When Au₂MgSiS₃Se (space group Cm) is calculated with HSE06, the theoretical smallest valence-to-conduction band gap at the same k-point is 2.437 eV and the median photon energy of the optical transitions is 6.405 eV.
When a sheet of MoReSe₄ (uniaxially strained by +1% along a shortest lattice vector) is calculated with PET-OMat-S (machine-learned potential), the strain energy is 0.488 meV per atom and the uniaxial membrane stress (negative in compression) is 0.539 N/m.
We ran SevenNet-0 (machine-learned potential) on Cu₄Se (space group P4̄2₁c) and found that its volume is 14 Å^3/atom.
We ran PBEsol on a sheet of ordered W₀.₅Mo₀.₅O₃ (+1% equibiaxial in-plane strain) (remark: doubtful) and found that its ionization potential (IP) is 8.9 eV.
We ran PBEsol on Ti5Mo (space group P-3m1) and found that its theoretical E_g is 0.0 eV.
When Co₃PtCu₂ (space group Amm2) is calculated with AM05, the D(E) averaged from about 0.2 eV below to about 0.2 eV above E_F is 1.086 states/eV per atom, the spin polarization near the Fermi level is -67.29 % and the largest local spin magnetic moment μ_spin is 1.703 μ_B.
When La₂Cr₃Si (space group P6₃/mmc) is calculated with MACE-MPA-0 (machine-learned potential), the lowest ω_opt(Γ) (< 0 if imaginary) is -46.33 cm-1.
We ran PBEsol+DMFT on Sr₃CuPtO₆ (space group C2/c) and found that its largest screened d-shell local moment in the paramagnetic phase is 0.858 μ_B and its highest instantaneous on-site magnetic moment of the d electrons is 0.944 μ_B.
We ran PBEsol on Fe₃Co₂Ga₃ (space group R3m) (under an applied pressure of 3 GPa) and found that its magnetic moment is 0.6 μB/atom.
We ran DD-r2SCANH on MgHgZnSe₃ (space group Imm2) and found that its theoretical smallest valence-to-conduction band gap at the same k-point is 1.728 eV.
When Nb₂Co₂In (space group P4/mbm) (uniaxial [100] strain of +3%) is calculated with PBEsol, the theoretical E_g is 0.0 eV.
We ran r2SCAN+rVV10 on ordered W₀.₇₅Mo₀.₂₅Se₁.₅Te₀.₅ (space group Pmm2) (remark: doubtful) and found that its hole eff. mass (directional harmonic avg.) is 0.597 m_e.